DFT results

complex of one oxygen vacancy and 2 hydrogen atoms near the a-HfO<sub>2</sub>/a-InGaZnO<sub>4</sub> interface, 2.0 Å into the amorphous InGaZnO4 from interface 2 by HISS (remark: one site in one model; shallow levels aren't counted; the passivant doesn't stay bonded at the defect) → stable charge state at the VBM of amorphous InGaZnO<sub>4</sub> 4 e, q(E<sub>F</sub> = E<sub>CBM</sub>), a-InGaZnO<sub>4</sub> 2 e